Calculated properties

With r²SCAN, we obtain for tetragonal TiTaGe2 (space group #123) a room-temperature resistivity of 45 micro-ohm cm.
With PET-OMAD-S (machine-learned potential), we obtain for SrLiP (space group P63/mmc) a K0 of 45 GPa.
With LDA, we obtain for anatase-type SnO2 (remark: doubtful: it includes the strain energy of another functional's geometry) an energy relative to the rutile phase of 90.64 meV atom⁻¹.
Calculations on trigonal ordered Cd0.5Zn0.5O (space group #156) with PET-OMAD-S (machine-learned potential) yield a shear modulus (VRH average) of 25.69 GPa, a Young's modulus (Voigt–Reuss–Hill average) of 71.76 GPa, a second-order elastic constant C11 of 143.8 GPa, a second-order elastic constant C12 of 94.13 GPa, a second-order elastic constant C13 of 93.38 GPa and a second-order elastic constant C33 of 206.8 GPa.